Computed values

Calculations on Cu1 Ge2 Pd8 in Immm with r2SCAN meta-GGA yield a magnetic moment per atom of 0.0 μ_B/atom.